Computed values

## LiCdInSe3 [P1]
r²SCAN results
V/N: 27.1 A^3/atom

## NaOsF6 (sodium osmium fluoride) [#166]
DFT-LDA results
net spin moment: 0.38 μB/atom

## Na6 O1 Se2 [#164]
SevenNet-l3i5+D3(BJ) (machine-learned potential) results
elastic tensor component C44: 24.70 GPa
Poisson's ratio ν_H in the Hill approximation: 0.238
isotropic aggregate V_P: 4.613 km s⁻¹
polycrystalline shear wave velocity: 2.705 km s⁻¹
Θ_D (elastic): 332.3 K

## LuScAu2O6 [P2/m]
optB88-vdW results
V/N: 13.7 A^3/atom